Crystal & Space group & System & Method & Remark & Result \\
\hline
gallium nitride (GaN) & - & substitutional lithium impurity at the gallium site ($\mathrm{Li_{Ga}}$), ground-state configuration in each charge state & DD-r2SCAN & not checked against measurements & lowest principal value of the force dipole tensor at defect charge q = -2, Fermi level at the top of the valence band (positive when it dilates the crystal) 0.8 eV; elastic dipole tensor, middle principal component, q = -2, E$_{F}$ at VBM, positive if the defect expands the lattice 0.8 eV; P$_{max}$(q = -2, E$_{F}$ = E$_{VBM}$), largest eigenvalue of the elastic dipole tensor (positive = expansion) 5.2 eV \\
aqueous [WOCl(OH)2(H2O)2] & - & distorted octahedral, doublet & ωB97M-V/SMD//B3LYP-D4 with no outer waters & - & W spin population 0.96 \\
free-standing ZrO$_{2}$ slab (parent phase: monoclinic P21/c, orientation: (100), cation layers: 6) & - & 2 O replaced by NH on each surface per 28 Å² cell & r2SCAN on r2SCAN+rVV10 geometries & not checked against measurements; sensitive to the arrangement of H & magnitude of the vacuum-level step across the film 0.00 eV \\
gaseous PBr3 & - & name: phosphorus tribromide & ωB97X-D3(BJ) & - & ZPE correction 0.104 eV \\
methyl-terminated amorphous SiO$_{2}$ with residual OH (2.8 Si-CH$_{3}$ and 1.4 OH per nm²), a model of SiOCH & - & (1,3-cyclohexadiene)(p-cymene)ruthenium adsorbed on a full inhibitor layer of acetic acid (bound by AcOH + OH* → C2H3O2* + H2O; 0.7 per nm²), A = 1.45 nm² per cell & HSE06-D3(BJ)//r2SCAN+rVV10 & not checked against measurements; one patch of a glass that a learned potential made; the slab may have a lower form & energy of molecular adsorption, with negative values meaning bound -0.89 eV \\
Ge & Fd-3m & periodically ordered alloy containing 1 Sn_Ge per 8 Ge lattice sites, charge-neutral Ge$_{7}$Sn cell with P-43m symmetry & RPBE & - & average lattice constant a (per host unit cell) 5.939 angstrom \\
aluminum nitride (AlN) & - & substitutional beryllium impurity at the aluminum site ($\mathrm{Be_{Al}}$) & r2SCAN with HSE06 band edges + a polaron self-interaction correction & the host's gap may be too narrow; this method missed its lab check & E(-1/0) - E$_{VBM}$ 1.28 eV; E$_{CBM}$ - E(-1/0) 4.32 eV \\
amorphous In-Zn oxide (In:Zn = 2:1) & - & In atom (bonded to 5 O; to 6 O without the defect; 2.18 Å from the defect) at an O vacancy (charge +2; the missing O was bonded to 3 In and 1 Zn; nearest metals In at 2.1 Å, In at 2.2 Å, Zn at 2.3 Å, In at 2.7 Å and Zn at 3.2 Å) & LAK on r2SCAN geometries & such values missed their lab check, which had only other elements; a learned potential made the glass; includes a lasting rearrangement of the glass & quadrupole coupling constant C_Q of ¹¹⁵In 237 MHz \\
N$_{2}$OSi$_{2}$ & Cmc2$_{1}$ & substitutional arsenic impurity at the nitrogen site ($\mathrm{As_{N}}$) & r2SCAN & - & number of unpaired electrons per defect of charge +2 0.0; number of unpaired electrons per defect of charge +1 1; number of unpaired electrons per defect of charge 0 0.0; number of unpaired electrons per defect of charge -2 0.0; As local moment for q = +1 (PAW sphere) 0.35 Bohr magnetons \\
gas-phase electron-impact dissociative ionization GaH + e⁻ → H⁺ + Ga + 2e⁻ & - & - & PBE0-D3(BJ)//ωB97X-D3(BJ) & not checked against measurements & thermodynamic threshold energy at 0 K 16.32 eV \\
aqueous-phase deprotonation [Hg(NH$_{3}$)(H$_{2}$O)$_{5}$]²⁺ → [Hg(NH$_{3}$)(OH)(H$_{2}$O)$_{2}$]⁺ + H⁺ + 2 H$_{2}$O & - & - & LC-ωPBE-D3(BJ)/SMD//B3LYP-D4 with no outer waters and a literature proton hydration energy & the same calculation in ωB97M-V/SMD missed its lab check; the method's mean absolute error on like measurements is 4.1 log units & pK_a at 25 °C -3.6 \\
process e⁻ + Fe(OH) → Fe⁻ + OH (DEA, gas phase) & - & - & ωB97M-V//ωB97X-D3(BJ) & not checked against measurements; unsure, as CCSD(T) disagrees; a ground state's spin is unsure & thermodynamic threshold energy at 0 K 3.12 eV \\
molybdenum silicide (MoSi$_{2}$) & I4/mmm & tungsten interstitial ($\mathrm{W_{i}}$) & optB86b-vdW on r2SCAN geometries & not checked against measurements; may not be converged with the cell's size; it pushes an atom of Mo off its site & solution energy of W relative to bulk W 7.52 eV \\
amorphous InGaZnO4 of low density (5.53 g/cm³) & - & O atom (bonded to 1 In, 1 Ga and 1 Zn; 3.09 Å from the defect) at an O vacancy holding one H (charge +1; as H on metal; the missing O was bonded to 1 In, 1 Ga and 2 Zn; nearest metals Ga at 1.9 Å, Zn at 2.0 Å, In at 2.3 Å, Zn at 2.6 Å and Ga at 3.5 Å) & HSE06 on r2SCAN geometries & such values missed their lab check; a learned potential made the glass & ¹⁷O quadrupole coupling constant (C_Q) 5.30 MHz \\
bare W(110) versus amorphous Si3N4 with 4.3 NH2 and 4.3 NH per nm² & - & initial uptake of tetrakis(ethylmethylamido)hafnium after the inhibitor (dimethylamino)trimethylsilane (100 Pa; a layer with a one-molecule gap in each cell wherever it stays), precursor at 10 Pa & transition-state theory on r2SCAN+rVV10 (no better than guessing on published processes) & this method missed its lab check on sticking probabilities; first steps on ideal surfaces, not a film's selectivity; one patch of a glass that a learned potential made; the slab has a lower form; this approach missed its lab check on selectivity & log10(R_W(110)/R_Si$_{3}$N$_{4}$) for uptake at 150 °C 0.3; log10(R_W(110)/R_Si$_{3}$N$_{4}$) for uptake at 250 °C 1.7; log10(R_W(110)/R_Si$_{3}$N$_{4}$) for uptake at 350 °C 2.8 \\
gaseous ZrI4 & - & 10 Pa in N$_{2}$ carrier gas at 100 Pa & unimolecular rate theory on ωB97M-V//PBE0-D3(BJ) & this method missed its lab check on main-group rates & log10 of the upper limit to the total single-step unimolecular decomposition rate in s⁻¹ at 100 °C -25.6; log10 of the upper limit to the total single-step unimolecular decomposition rate in s⁻¹ at 200 °C -17.0; log10 of the upper limit to the total single-step unimolecular decomposition rate in s⁻¹ at 300 °C -11.6; log10 of the upper limit to the total single-step unimolecular decomposition rate in s⁻¹ at 400 °C -8.0; temperature for an upper-limit total one-step unimolecular decomposition rate of 0.01 s⁻¹ 690 °C \\
Si–O bond scission by H$_{3}$PO$_{4}$ in water for the SiH$_{2}$(OH)–OSiH$_{3}$ cluster model of hydrogen silsesquioxane (HSQ) & - & microsolvated by 3 extra waters, 1 mol/L etchant, associative route, not the most favorable path found & LC-ωPBE-D3(BJ)/SMD//B3LYP-D4 & this method missed its lab check & activation free energy at 25 °C (largest rise from the reactants or any earlier minimum) 66.7 kJ mol⁻¹ \\
hexagonal La$_{2}$O$_{3}$ & P-3m1 & lanthanum vacancy ($\mathrm{V_{La}}$), charge -2, spin 1/2, about Cs symmetry, nucleus: La with 8 O at 2.34 to 2.88 Å, 2.75 Å from the atom with the most spin & DD-PBE0 on HSE06 geometries & this charge is never the stable one; the state is in doubt & spin density integrated over the atom's Voronoi cell -0.008 electrons \\
clean Al(111) surface after uptake of 4.8 S atoms/nm² & - & surface area of 0.83 nm² per cell & r2SCAN+rVV10 & - & broken back-bond count per simulation cell 0.0 \\
pristine TiO$_{2}$-terminated (001) facet of SrTiO$_{3}$ in its tetragonal phase & - & etch step *TiF2 + HF(g) → *TiF2-F + H (on 1 O) (HF splitting its H-F bond; once the site has reacted with 2 HF), surface area of 1.21 nm² per cell & HSE06-D3(BJ)//r2SCAN+rVV10 & not checked against measurements; a barrierless path may exist; a lower path may exist; the reference surface relaxed to a lower form & energy barrier referenced to an intermediate 0.45 eV; transition-state energy relative to the separated reactants -0.33 eV \\
Mo$_{3}$Al intermetallic & Pm-3n & bound O–vacancy pair, with the vacancy on the Mo site,, 1 Al and 3 Mo around the O atom, energy to form the vacancy counted, O$_{2}$ gas as the O source, removed Mo placed in a pure Mo reservoir & PBEsol on rescaled r2SCAN geometries & not checked against measurements & solution energy without ZPE correction 1.10 eV; impurity solution energy after r2SCAN zero-point correction 1.12 eV \\
Cu2O(100) with 5.6 bridging OH per nm² (a model of copper's native oxide) & - & bis(ethylcyclopentadienyl)ruthenium adsorbed on a full inhibitor layer of aniline (bound by aniline + OH* → C6H6N* + H2O; 4.2 per nm²), less one molecule per cell,, 1.43 nm² cell & r2SCAN+rVV10 & - & shortest distance from the molecule's Ru to an inhibitor's H 2.79 angstrom; z(Ru, precursor) − z(top heavy atom, undisturbed layer) 1.4 angstrom; q$_{Bader}$ of the adsorbed molecule 0.02 e \\
substitutional W at the Co site 3.0 Å below the Co/Si-terminated CoSi(100) surface & - & - & rev-vdW-DF2 & this method missed its lab check on pure metals & E$_{segr}$ from a like site at 4.3 Å depth to this site (negative if exothermic) -0.25 eV \\
an isolated pair of neutral Lu and Bi atoms & - & lowest electronic state found, classical scattering by the repulsive part of the potential, by centre-of-mass energy & scalar-relativistic CCSD(T) & not checked against measurements & momentum-transport cross section for collisions at 100 eV 6.03 Å² \\